CCHNH* → CCHN* + H* on Co/Si-terminated CoSi2(110)
functional: harmonic transition-state theory on RPBE//rev-vdW-DF2
log10 of the forward rate constant in s⁻¹ (200 °C): 1.2
log10 of the forward rate constant in s⁻¹ (300 °C): 3.3
log10 of the forward rate constant in s⁻¹ (400 °C): 4.8
log10 of the backward rate constant in s⁻¹ (300 °C, per site at unit coverages): 4.1

Rh(hfac)(CO)2 + CH4 → RhH(hfac)(CH3)(CO)2 (gas phase, oxidative addition), hfac: hexafluoroacetylacetonate
functional: r²SCAN-D4//ωB97X-D3(BJ)
remark: the same calculation in ωB97M-V missed its lab check on transition metals' reaction enthalpies
reaction enthalpy at 298 K: 89.4 kJ/mol

InGaZnO4 (space group R3m) with 4% Ta substitution on the In sublattice (4.9×10²⁰ cm⁻³), non-SOC calculation, crystal with distinct Ga and Zn layers, ordered array of charge-neutral dopants, undoped lattice constants from r2SCAN
functional: r2SCAN
remark: not checked against measurements; the Fermi level is uncertain
Fermi level above the conduction band edge: 1.062 eV

CsCl-type NiAl Σ3 (111)[1-10] symmetric tilt boundary with W replacing Al, areal solute density 7.04 atoms/nm²
functional: PBEsol + Landauer transport
remark: the same calculation in r2SCAN missed its lab check on pure metals' clean boundaries; may not be converged
specific resistance added to the clean boundary's: 0.774 fΩ m²
specific resistance: 1.45 fΩ m²
mean electron reflection probability: 61.1 %
Landauer conductance per area: 0.4207 ×10¹⁵ S/m²

added Ta atom in a-Ti38B25N37, largest interstitial voids as initial sites, relaxed, arithmetic mean over sites
functional: PBEsol on r²SCAN geometries
remark: the same calculation in r2SCAN missed its lab check; a learned potential made the glass; the glass settled further at some sites; single hops understate the barrier to diffusion
barrier of the easiest single hop: 2.57 eV
solution energy at the easiest hop's saddle (against bulk Ta): 1.81 eV

reaction HCOOH* → HCO* + OH* on Ru(0001) precovered with 1.3 dmbd per nm², 1.59 nm² cell, dmbd: 2,3-dimethylbutadiene
functional: rev-vdW-DF2
remark: this method missed its lab check on clean surfaces' barriers; any barrier to entering the layer is left out
energy of the transition state relative to the gas-phase reactant: -0.62 eV

amorphous WO3, one H2 molecule, at one cell's lowest site, centred 2.89 Å from the nearest atom of the undisturbed glass, closest contact H to O 2.65 Å
functional: r²SCAN+rVV10
remark: not checked against measurements; a learned potential made the glass; its cells are open ones, with large voids
solution energy (from the free gas, negative if bound): -0.12 eV
zero-point correction to the solution energy: 0.06 eV

wurtzite GaN with P on 2.08% of the anion sites, stress-free, Ga48PN47 cell, single domain
functional: LDA
remark: not checked against measurements
elastic constant C11: 358 GPa
elastic constant C12: 135 GPa
elastic constant C13: 98 GPa
elastic constant C33: 401 GPa
elastic constant C44: 94 GPa

TiN(111), with a full layer of NH in the places of the next N, reaction N-H* + Sn(NMe2)4 → N-Sn(NMe2)3* + HNMe2 (first ligand exchange), A = 0.93 nm² per surface cell
functional: rev-vdW-DF2//r²SCAN+rVV10
remark: not checked against measurements
reaction energy (from the separated reactants to the separated products): -0.91 eV
reaction energy (from the separated reactants to the adsorbed products, before desorption): -1.27 eV
desorption energy of the gaseous product: 0.36 eV

4H-silicon carbide (space group #186), Si-site B neighboring Si-site vanadium, 4H polytype, charge -1, spin 1/2, on the hexagonal site of Si and the quasi-cubic site of Si, about C1 symmetry, nucleus: Si with 4 C at 1.86 to 1.89 Å, 3.09 Å from the atom with the most spin
functional: PBEsol on HSE06 geometries
net spin on the atom (in its Voronoi cell): 0.012 electrons

In diffusion along the coincidence interface of Rh(111) with Al-terminated α-Al2O3(0001), matched at 3:1 surface cells, rotated by 30°, Al2O3 strained by -2.2% and -2.2%
functional: RPBE
remark: the same calculation in r2SCAN missed its lab check; an idealized interface; the cell's two interfaces act on each other across the thin layer
activation energy including any defect formation (along [-101]): 1.65 eV
activation energy including any defect formation (along [1-21]): 1.65 eV
activation energy in the easiest direction minus the bulk's: -1.52 eV
activation energy in the easiest direction minus the bulk's, plus the segregation energy: -1.97 eV

an Al vacancy near the interface of SiO2 on the polar faces of Al0.25Ga0.75N, 3.9 Å into the Al0.25Ga0.75N from interface 2, the N face, (000-1), of Al0.25Ga0.75N against SiO2, at a site bonded to 4 N
functional: HSE06
remark: one site in one model; a metastable level; the defect moves or rebonds away from this site; not converged with the cell's size; this method missed its lab check; includes rebonding
vertical level above valence band of Al0.25Ga0.75N (charge +3 to +2): 2.28 eV
relaxation energy after the vertical transition (charge +3 to +2): 1.06 eV
vertical level above valence band of Al0.25Ga0.75N (charge +2 to +3): 0.03 eV
relaxation energy after the vertical transition (charge +2 to +3): 1.19 eV
mass-weighted displacement ΔQ between the charge states (+3/+2): 4.4 amu^½ Å